Crystal  Symmetry  System  Theory  Remark  Result
C12H30I4N2  No. 12  P = 6 GPa  r2SCAN+D3(BJ)-ATM  doubtful  hole mass (harmonic mean over directions) 2.132 m_e
β-CCuNS  No. 160  uniaxial strain ∥ [11-20]: +1.6%, transverse dimensions constant  r²SCAN  -  hole mass (harmonic mean over directions) 0.715 m_e; energy relative to the unstrained cell 0.536 meV/atom; uniaxial stress, positive in tension 0.882 GPa
TlMnF3  Pm-3m  -  PBEsol  doubtful  hole mass (harmonic mean over directions) 2.881 m_e
Al2INaS3  No. 8  -  r²SCAN  doubtful  hole mass (harmonic mean over directions) 0.767 m_e
C7GeSi6  No. 44  -  r²SCAN  -  hole mass (harmonic mean over directions) 0.498 m_e
AsO6SbSr  No. 149  -  TASK  doubtful  hole mass (harmonic mean over directions) 4.874 m_e
MoN4Na2Si  No. 82  +4.5% (001) biaxial strain  r2SCAN+D3(BJ)-ATM  -  hole mass (harmonic mean over directions) 1.764 m_e; energy relative to the unstrained cell 18.79 meV/atom; mean in-plane stress, positive in tension 4.881 GPa
SSeZn2  No. 8  +1% uniaxial deformation along [100]  MS2  -  hole mass (harmonic mean over directions) 0.407 m_e
LuN3W  No. 161  -  r²SCAN  doubtful  hole mass (harmonic mean over directions) 0.968 m_e
Al2As5GaIn2  No. 119  -  optB88-vdW  doubtful: the gap is so narrow that the bands may be inverted  hole mass (harmonic mean over directions) 0.058 m_e
Br4GePb  No. 12  -  SCAN+rVV10  -  hole mass (harmonic mean over directions) 1.102 m_e; energy relative to the C2 structure 5.45 meV/atom
CaH6LuNa  No. 174  under biaxial strain of +1.6% in the (11-20) plane, other dimensions fixed  PBEsol  doubtful  hole mass (harmonic mean over directions) 1.240 m_e
GeSi13  Cm  -  GFN1-xTB (tight binding)  -  hole mass (harmonic mean over directions) 0.283 m_e
NaCu2VS4  P-42m  +2.4% uniaxial strain along [110]  GLLB-SC  doubtful  hole mass (harmonic mean over directions) 0.808 m_e
BiF6KMg  No. 149  P = 3 GPa  r²SCAN  -  hole mass (harmonic mean over directions) 4.046 m_e
AgHgKS2  No. 12  -3% (010) biaxial strain  PBEsol  doubtful  hole mass (harmonic mean over directions) 0.191 m_e
Sc2Se6Sn3  No. 162  -  SOGGA  doubtful: the gap is so narrow that the bands may be inverted  hole mass (harmonic mean over directions) 2.127 m_e
hafnium trisulphide (HfS3)  No. 11  -1.5% uniaxial deformation along [100]  r2SCAN+D3(BJ)  -  hole mass (harmonic mean over directions) 0.695 m_e; energy relative to the unstrained cell 1.824 meV/atom; uniaxial stress, positive in tension -1.881 GPa
BaBi2O4  R-3m  -  vdW-DF2  -  hole mass (harmonic mean over directions) 1.064 m_e; shear modulus (Hill average) 16.82 GPa; Young's modulus (Hill average) 46.15 GPa; elastic constant C11 97.15 GPa; elastic constant C12 76.53 GPa
ScTaO4  Cmmm  -  rSCAN  -  hole mass (harmonic mean over directions) 2.077 m_e
Li2CdSTe  P3m1  +4.5% biaxial strain in the (0001) plane, other dimensions held  r2SCAN+SOC  -  hole mass (harmonic mean over directions) 0.325 m_e
GeO4Ti  No. 8  -  PBEsol+U  doubtful  hole mass (harmonic mean over directions) 4.553 m_e
Al2SSe2  No. 164  -  rev-vdW-DF2  -  hole mass (harmonic mean over directions) 0.367 m_e
AlGaIn2P4  No. 160  -  LDA  -  hole mass (harmonic mean over directions) 0.202 m_e